crystal & case & method & remark & bond dissociation energy at 0 K [eV] \\
\hline
gas-phase dissociation Al(iPr) → Al + iPr & - & ωB97M-V//ωB97X-D3(BJ) & not checked against measurements & 2.61 \\
F atom loss from gaseous MnOF$_{2}$ to form MnOF & - & CCSD(T)//ωB97X-D3(BJ) & not checked against measurements; some of this molecule's thresholds have a large triples correction; spin-contaminated & 4.26 \\
V–Br bond in gas-phase VBr & - & PBE0-D3(BJ)//ωB97X-D3(BJ) & not checked against measurements; includes a large, rough spin-orbit shift; a ground state's spin is unsure & 4.09 \\
gas-phase dissociation SiF3(OiPr) → SiF3 + OiPr & - & r2SCAN-D4//ωB97X-D3(BJ) & not checked against measurements & 5.15 \\
gas-phase dissociation SnH2(thf) → SnH2 + THF & thf: tetrahydrofuran & r2SCAN-D4//ωB97X-D3(BJ) & not checked against measurements & 0.76 \\
I atom loss from gaseous SiF$_{3}$I to form SiF$_{3}$ & - & r2SCAN-D4//ωB97X-D3(BJ) & not checked against measurements & 3.30 \\
gas-phase InCl$_{2}$(OSiH$_{3}$) fragmentation yielding InCl$_{2}$ and SiH$_{3}$O & - & CCSD(T)//ωB97X-D3(BJ) & not checked against measurements & 3.81 \\
Cl atom loss from gaseous (SiCl$_{3}$)$_{2}$O to form SiCl$_{3}$OSiCl$_{2}$ & parent molecule: hexachlorodisiloxane & B2GP-PLYP-D3(BJ)//ωB97X-D3(BJ) & not checked against measurements & 4.73 \\
H atom loss from gaseous PtH$_{2}$ to form PtH & - & r2SCAN-D4//ωB97X-D3(BJ) & not checked against measurements; includes a large, rough spin-orbit shift & 3.20 \\
gas-phase dissociation InH2(NHMe) → InH(NHMe) + H & - & ωB97M-V//ωB97X-D3(BJ) & not checked against measurements & 3.10 \\
the gas-phase dissociation CrF → Cr + F & - & r2SCAN-D4//ωB97X-D3(BJ) & not checked against measurements & 4.97 \\
Br atom loss from gaseous NbOBr$_{2}$ to form NbOBr & - & PBE0-D3(BJ)//ωB97X-D3(BJ) & not checked against measurements & 4.13 \\
bond scission in a free IrI(CO)3 molecule to form IrI(CO)2 and CO & - & PBE0-D3(BJ)//ωB97X-D3(BJ) & not checked against measurements & 1.71 \\
I atom loss from gaseous GeCl$_{3}$I to form GeCl$_{3}$ & - & r2SCAN-D4//ωB97X-D3(BJ) & not checked against measurements & 2.43 \\
gas-phase dissociation TiCl2(OEt) → TiCl(OEt) + Cl & - & CCSD(T)//ωB97X-D3(BJ) & not checked against measurements & 4.82 \\
the gas-phase dissociation Cu(NH2)(acac) → Cu(NH2) + acac & acac: acetylacetonato & ωB97M-V//ωB97X-D3(BJ) & not checked against measurements & 3.19 \\